DFT results

We ran DFT (PBEsol) on perovskite-type PbTiO3 (film orientation: (111), biaxial strain: -2%, SG: P1) (remark: not checked against measurements; functionals give different space groups) and found that its calculated energy gap is 1.9 eV.

When HfO2 in the tetragonal P42/nmc phase with 6.25% silicon and 6.25% tin substitution on the cation sublattice (fully relaxed, single Hf28Si2Sn2O64 SQS) is calculated with HSE06 on r2SCAN+rVV10 geometries (remark: not checked against measurements; the tetragonal cell is distorted, and is tetragonal only on average), the calculated energy gap (counting any defect levels) is 5.3 eV.

We ran HSE06 on r2SCAN+rVV10 geometries on Mg/Ta co-substituted Pca2₁ Hf0.5Zr0.5O2 (Mg on 3.12% of cation sites, Ta on 6.25% of cation sites) (fully relaxed, single Zr15Hf14Ta2MgO64 SQS) (remark: not checked against measurements) and found that its calculated energy gap (counting any defect levels) is 5.3 eV.

When a bilayer of H-MoSTe (S-Mo-Te from the bottom) in AbA BcB stacking (bottom-up stacking notation, uppercase anions) is calculated with rev-vdW-DF2 with spin-orbit coupling (remark: not checked against measurements; rough, as the gap is nearly or fully closed), the calculated energy gap is 0.0 eV.

When tetragonal P42/nmc HfO2 with Ho substituting 12.5% of the cation sites and charge-compensating vacancies on 3.12% of the O sites (fully relaxed, single Hf28Ho4O62 SQS) is calculated with HSE06 hybrid DFT (remark: not checked against measurements; the tetragonal cell is distorted, and is tetragonal only on average; 4f levels left out), the calculated energy gap (counting any defect levels) is 6.0 eV.

We ran HSE06 on r2SCAN+rVV10 geometries on strontium-doped antipolar orthorhombic Pbca HfO2 with 6.25% of cation sites taken by Sr, 3.12% of O sites vacant for charge compensation and dopants filling consecutive adjacent cation planes normal to the polar-phase c axis (σ = 0, Hf30Sr2O62 supercell) (remark: not checked against measurements) and found that its calculated energy gap (counting any defect levels) is 5.5 eV.

We ran r2SCAN+rVV10 on a (111) superlattice composed of the perovskites CaTiO3 and CaZrO3 (repeated bilayer of 2 and 2 cation planes, free of stress, monoclinic space group Pc) (remark: not checked against measurements) and found that its calculated energy gap is 3.3 eV.

When a bilayer of H-MoSeTe (Se-Mo-Te from the bottom) on H-MoSeTe (Te-Mo-Se from the bottom) in AbA CbC stacking (sites lettered from the bottom, anions in capitals) is calculated with DFT-LDA (remark: not checked against measurements), the calculated energy gap is 0.5 eV.

When antipolar orthorhombic (Pbca) Hf0.5Zr0.5O2 with uncompensated vacancies on 1.56% of the O sites (clamped to the polar phase's (111) plane at -2% biaxial strain, in its own lowest orientation, one quasi-random Hf16Zr16O63 cell) is calculated with DFT-LDA (remark: not checked against measurements), the calculated energy gap (counting any defect levels) is 1.4 eV.

When Y/Mo co-substituted anatase TiO2 with 2 Y and 1 Mo on the Ti sublattice per 16 f.u. (most stable arrangement identified, P1 cell fully relaxed at 0 GPa) is calculated with DD-PBE0 on r2SCAN+rVV10 geometries (remark: not checked against measurements), the calculated energy gap is 3.5 eV.

When Tb-substituted polar orthorhombic Hf0.5Zr0.5O2 with Tb on 18.8% of cation sites and 4.69% of the O sites vacant to compensate it (fully relaxed, single Hf13Zr13Tb6O61 SQS) is calculated with r2SCAN+rVV10 (remark: not checked against measurements; the polar phase is strongly distorted; a more distorted form of the stress-free polar phase is lower; 4f levels left out), the calculated energy gap (counting any defect levels) is 4.2 eV.

When perovskite-type CaTiO3 co-doped on the Ca sublattice with 1 Bi and 1 Li per 8 formula units (cell relaxed to zero stress, most favorable configuration found, in space group Pm) is calculated with HSE06 on r2SCAN+rVV10 geometries (remark: not checked against measurements), the calculated energy gap is 3.5 eV.